Simulation summary

DD-PBE0 on HSE06 geometries run on wurtzite GaN, complex formed by a Ca dopant on a Ga site and a Ge dopant on a Ga site, charge +1, spin 1/2, about C1 symmetry, nucleus: Ga with 4 N at 1.92 to 1.98 Å, 1.98 Å from the atom with the most spin (remark: the isotropic part lacks core polarization) finished: isotropic hf interaction constant a of ⁶⁹Ga = -79.9 MHz, axial hyperfine coupling constant b of ⁶⁹Ga (with A∥ = a + 2b) = -1.98 MHz